Simulation summary

V(111)/GeS(100) stack
functional: r2SCAN+rVV10
remark: this method failed a lab check: work of separation
work of separation: 3.57 J/m²